Simulation summary

Crystal & Space group & System & Method & Remark & Result \\
\hline
trigonal Ta$_2$C (tantalum hemicarbide) & No. 164 & W at the Ta position (W$_{\mathrm{Ta}}$) & optB86b-vdW on r2SCAN geometries & not checked against measurements & solution energy of W relative to bulk W and bulk Ta 0.79 eV \\
diamond cubic silicon & No. 227 & B–In defect pair (B$_{\mathrm{Si}}$–In$_{\mathrm{Si}}$), global-minimum configuration found for each charge state & r²SCAN & - & charge-state -1 relaxation volume, Fermi level pinned to the valence band edge -5.0 Å3; relaxation volume for q = -1, E$_F$ at the CBM -2.2 Å3; ∂E^f/∂ε$_{biax}$, (001) plane, tensile ε > 0, q = -1, E$_F$ = VBM 38 meV/%; strain derivative of the defect formation energy for uniaxial stress along [110] (tensile strain positive), charge state -1, E$_F$ at the VBM, minimum over defect orientations 1 meV/%; upper limit over orientations of the formation energy vs. tensile strain slope, uniaxial stress along [110], charge -1, Fermi energy at the valence band edge 34 meV/% \\
gas-phase reaction Al(N(CH3)2)(C2H5)2 → Al(N(CH3)2)(C2H5) + C2H5 & - & - & optB88-vdW//PBE0-D3(BJ) & not checked against measurements & enthalpy of reaction at 298 K 299.0 kJ/mol \\
dissociation of adsorbed cyclo[CCHCHCHCH] into cyclo[CCCHCHCH]* and H* on Al/Ir-terminated IrAl(110) & - & - & optB88-vdW//rev-vdW-DF2 & not checked against measurements & reaction energy relative to isolated adsorbed species, without coadsorbate interactions -0.32 eV \\
gas-phase ion-pair formation e⁻ + Ni(MeCp)(OH) → Ni(OH)⁺ + MeCp⁻ + e⁻ & - & - & B2GP-PLYP-D3(BJ)//ωB97X-D3(BJ) & not checked against measurements & thermochemical threshold E$_{th}$(0 K) 10.19 eV \\
monoclinic BaSb$_2$ & No. 11 & crystal structure from r2SCAN, cell edges b, a, c in order of increasing length & HSE06 + Boltzmann transport with a constant mean free path & not checked against measurements; without dispersion, so weakly bound layers or chains may lie too far apart; its Fermi surface is small, so slight doping could change this greatly; this method found a gap on its coarse mesh, which may be false & transverse orbital magnetoresistance Δρ/ρ at Bλ = 100 T nm (averaged over three axes) 15 %; transverse orbital magnetoresistance Δρ/ρ at Bλ = 1000 T nm (averaged over three axes) 490 %; longitudinal orbital magnetoresistance Δρ/ρ at Bℓ = 100 T nm, averaged over three axes 6.2 %; longitudinal orbital magnetoresistance Δρ/ρ at Bℓ = 1000 T nm, averaged over three axes 38 % \\
free-standing (100) slab of antipolar orthorhombic (Pbca) HfO$_2$ with 6 cation layers & - & Miller indices referred to a 10.0 × 5.2 × 5.0 Å cell, 2 HCl adsorbed per 26 Å² surface cell on each side & r2SCAN+rVV10 & not checked against measurements & effective coordination number in cation layer 1 from the surface, averaged over both faces 6.7; effective coordination number in cation layer 2 from the surface, averaged over both faces 6.9; effective coordination number in cation layer 3 from the surface, averaged over both faces 6.9 \\
a shorted capacitor of tetragonal (P4mm) KNbO3 (001) between Ni-ended NiAl(001) electrodes & - & 17 cation planes thick, ending in NbO2, CsCl-type NiAl strained to fit the film, abrupt single-domain model, planes counted from the interface that the polarization points away from & r2SCAN+rVV10 & not checked against measurements & local density of states at the Fermi energy in cation plane 1 0.41 per eV per cation; local density of states at the Fermi energy in cation plane 2 0.0062 per eV per cation; local density of states at the Fermi energy in cation plane 3 0.050 per eV per cation; local density of states at the Fermi energy in cation plane 4 0.00074 per eV per cation; local density of states at the Fermi energy in cation plane 5 0.014 per eV per cation; local density of states at the Fermi energy in cation plane 6 0.00038 per eV per cation \\
C in place of Si at the Σ3 (112)[1$\bar{1}$0] symmetric tilt boundary of CaF2-structure CoSi$_2$ & - & on the most open Si site of the GB, 1 solute/1.04 nm² & r²SCAN & not checked against measurements & segregation energy relative to a substitutional site in bulk CoSi$_2$ (negative = favorable segregation) -0.13 eV \\
Rh(100) with one top-layer Rh atom replaced by Sn & - & - & RPBE on rescaled rev-vdW-DF2 geometries & the same calculation in rev-vdW-DF2 missed its lab check on pure metals & substitution energy referenced to solid α-Sn and solid Rh -1.87 eV; energy of segregation from the corresponding site 3.7 Å deep to this site (negative if favorable) -1.42 eV \\
[Zr(OH)$_4$(H$_2$O)$_2$](aq) + H⁺(aq) + Br⁻(aq) = [ZrBr(OH)$_3$(H$_2$O)$_2$](aq) + H$_2$O & - & - & PBE0-D3(BJ)/SMD//B3LYP-D4 with 12 explicit outer waters & not checked against measurements, and ωB97M-V/SMD's mean absolute error on binding constants is 1.8 log units & base-10 logarithm of the equilibrium constant at 25 °C 0.7 \\
the gas-phase dissociation SiF(NMe2)⁺ → SiF⁺ + NMe2 & - & - & ωB97M-V//ωB97X-D3(BJ) & not checked against measurements & dissociation energy at 0 K 2.42 eV \\
wurtzite aluminum nitride & - & B–C defect pair (B$_{\mathrm{Al}}$–C$_{\mathrm{N}}$), global-minimum configuration found for each charge state & DD-r2SCAN & not checked against measurements & (0/1-) CTL above the VBM 2.55 eV; rate of change with pressure of E$_T$ − E$_V$ for the (0/-1) level 4 meV/GPa; pressure coefficient of the (0/-1) transition level relative to the conduction band, as depth below the CBM 40 meV/GPa \\
fragmentation of an isolated SiF$_2$(OH)$_2$ molecule into SiF$_2$(OH)⁻ and OH upon electron attachment & - & - & CCSD(T)//ωB97X-D3(BJ) & not checked against measurements & thermochemical threshold E$_{th}$(0 K) 3.95 eV \\
gas-phase dissociative ionization e⁻ + Hnacnac → nacnac⁺ (rearranged) + H + 2 e⁻ & - & parent molecule: N,N'-dimethyl-2,4-pentanediimine (enamine), nacnac: the neutral radical of the N,N'-dimethyl-2,4-pentanediiminato ligand & B2GP-PLYP-D3(BJ)//ωB97X-D3(BJ) & this method's mean absolute error is over its lab check's limit & thermochemical threshold E$_{th}$(0 K) 8.22 eV \\
zinc-blende GeSi & F-43m & Re on Si's site, with the pure elements as reservoirs & rev-vdW-DF2 with HSE06 band edges & not checked against measurements & E$_{form}$ (E$_F$ at midgap) 3.24 eV; most stable charge state with the Fermi level at midgap -1 e \\